Calculated properties

Task: estimate the r²SCAN-D4//ωB97X-D3(BJ) result for the gas-phase dissociative ionization e⁻ + Ir(EtCp)(CO)2 → Ir(EtCp)(CO) + CO⁺ + 2 e⁻ (remark: not checked against measurements; a ground state's spin is unsure).
Answer: 0 K thermochemical threshold energy 16.93 eV

Q: What does LAK on r²SCAN geometries give for an O atom (bonded to 2 Ga and 1 Zn; to 3 Ga without the defect; 2.83 Å from the defect) at an O vacancy holding one H (charge +1; as H on metal; the missing O was bonded to 2 Ga and 2 Zn; nearest metals Ga at 1.7 Å, Zn at 2.5 Å, Zn at 2.7 Å, Zn at 3.4 Å and Ga at 3.6 Å) in a-GaZnO (Ga:Zn = 1:2) (remark: such values missed their lab check; a learned potential made the glass; includes a lasting rearrangement of the glass)?
A: The ¹⁷O quadrupole coupling constant (C_Q) is 4.70 MHz.

Task: estimate the PBE0-D3(BJ)//ωB97X-D3(BJ) result for gaseous ZnMe(OAc) (name: (acetato)(methyl)zinc) (remark: not checked against measurements).
Answer: first vertical ionization energy 9.98 eV and adiabatic ionization energy (AIE) 9.47 eV

Q: What does scalar-relativistic r²SCAN give for the nickel–tantalum neutral-atom pair in isolation (lowest electronic state found, unrestricted calculation)?
A: The number of excess majority-spin electrons at a distance of 0.35 Å is 3, the number of excess majority-spin electrons at a distance of 0.4 Å is 3, the number of excess majority-spin electrons at a distance of 0.45 Å is 3, the number of excess majority-spin electrons at a distance of 0.5 Å is 3, the number of excess majority-spin electrons at a distance of 0.6 Å is 5 and the number of excess majority-spin electrons at a distance of 0.7 Å is 5.

Task: estimate the PBE0-D3(BJ)//ωB97X-D3(BJ) result for the gas-phase ion-pair formation e⁻ + SiCl2(OiPr) → SiCl(OiPr)⁺ + Cl⁻ + e⁻ (remark: not checked against measurements).
Answer: 0 K thermochemical threshold energy 8.06 eV

Q: What does r²SCAN+rVV10 give for tetragonal (P42/nmc) HfO2 with Ti on 12.5% of the cation sites (clamped to the polar phase's (001) plane at 0% biaxial strain, in its own lowest orientation, one quasi-random Hf28Ti4O64 cell) (remark: not checked against measurements; the tetragonal cell is distorted, and is tetragonal only on average)?
A: The shortest cell edge in the pseudocubic setting is 4.978 Å, the second-longest pseudocubic lattice parameter is 5.056 Å and the longest edge of the pseudocubic cell is 5.212 Å.

Task: estimate the PBEsol + Kubo-Greenwood result for randomly placed Al atoms on Ru sites in cubic RuAl (ruthenium aluminide) (Pm-3m, #221) (6.1 defects per 100 lattice sites, i.e. 12% of the Ru sublattice, static lattice, directionally averaged) (remark: not checked against measurements).
Answer: ρ<sub>0</sub> 57.2 micro-ohm cm and specific residual resistivity of the defects ρ<sub>0</sub>/c 9.3 μΩ cm per % of sites

Task: estimate the PBEsol on rescaled r²SCAN geometries result for a free-standing 1.07 nm thick (100) film of cubic Cu (copper) (Fm-3m, #225) (6-atomic-layer slab, ordered H adsorption on the top side at a coverage of 7.8 × 10¹⁴ atoms/cm²).
Answer: DOS at E<sub>F</sub> per conductor atom 0.299 states/(eV atom)

Task: estimate the rev-vdW-DF2//r²SCAN+rVV10 result for the etch step *PtO + *O → PtO2(g) (the Pt is an adatom, and takes O from the terrace) on Pt(111) with 3.7×10¹⁴ O/cm² on its terrace (surface area of 1.07 nm² per cell) (remark: not checked against measurements; its electronic state is in doubt).
Answer: E<sub>rxn</sub> to the isolated products 1.54 eV

Task: estimate the rev-vdW-DF2 result for atomic Sc overlayer on the Al-Sc co-terminated (111) face of Al<sub>3</sub>Sc (in-plane cell area 1.16 nm²) (remark: not checked against measurements; at best metastable in rev-vdW-DF2; lies above a mixture of thinner and denser layers in rev-vdW-DF2; the program warned about an electronic state).
Answer: ΔE<sub>f</sub> per adsorbate at 12.1 nm^-2 vs. Sc(s), mean 0.17 eV

Task: estimate the r2SCAN result for O at the coincidence interface of Mo(110) with O-terminated α-quartz SiO2(0001) (one solute atom per 1.19 nm², matched at 17:6 surface cells, rotated by 4.7°, SiO2 strained by -0.9% and -4.3%) (remark: this method missed its lab check; an idealized interface, with no sites tried inside the SiO2; the partner has distorted; the conductor would break within itself first; the fracture surfaces are metastable; the bare oxygen-rich face may have a lower form).
Answer: change in Griffith work of interfacial separation per solute atom (Rice-Wang, negative if embrittling), solute on the molybdenum fracture surface -1.29 eV and ΔW<sub>sep</sub> per unit area, solute staying with the Mo slab on separation -0.17 J m⁻²

Task: estimate the PBE0-D3(BJ)//ωB97X-D3(BJ) result for the electron-attachment-induced fragmentation of vapor-phase FeOF<sub>2</sub> into FeOF⁻ and neutral F (remark: not checked against measurements; the double hybrid and the other functionals disagree).
Answer: 0 K thermochemical threshold energy 1.09 eV

Q: What does PBE0-D3(BJ)//ωB97X-D3(BJ) give for the gas-phase dissociative ionization e⁻ + BMe(NMe3) → B(NMe3)⁺ + CH3 + 2 e⁻ (remark: not checked against measurements)?
A: The 0 K thermochemical threshold energy is 8.81 eV.

Q: What does rev-vdW-DF2 give for the reaction CH2CHCH* → C2H2* + CH2* on Si-terminated CoSi2(111) (remark: not checked against measurements)?
A: The reaction energy relative to isolated adsorbed species, without coadsorbate interactions is 0.05 eV.

Q: What does r²SCAN+rVV10 give for one NH3 molecule in hydrogenated amorphous silicon nitride (SiN:H) with 20% H (modelled as Si44N62H26) (at one cell's bottleneck, in a ring of 9 Si and 9 N atoms, centred 1.7 Å from the nearest atom of the undisturbed glass, closest contact N to H 1.66 Å, at the transition state) (remark: the glass is a bond-switching model; for the intact gas, which may also react with the glass)?
A: The highest harmonic vibrational wavenumber of the guest in the rigid glass is 3560 cm^-1, the 2nd highest harmonic normal-mode frequency of the gas species with the glass network fixed is 3530 cm^-1, the rigid-host harmonic frequency ω of guest mode 3 (in descending order of frequency) is 3430 cm^-1, the rigid-host harmonic frequency ω of guest mode 4 (in descending order of frequency) is 1650 cm^-1, the rigid-host harmonic frequency ω of guest mode 5 (in descending order of frequency) is 1640 cm^-1 and the rigid-host harmonic frequency ω of guest mode 6 (in descending order of frequency) is 1190 cm^-1.

Q: What does HSE06 ΔSCF on r²SCAN+rVV10 geometries give for a surface Zn atom (bonded to 4 S; 3.9 Å below the surface's top heavy atom; one of 3 alike) of zinc-blende ZnS(110), with one H2S for each top Zn, a third of them split into SH and H (remark: its lab check passed, but had no case like this; the surface is metastable, as it has a lower form)?
A: The Zn 2p3/2 BE shift from the substrate signal is -0.08 eV.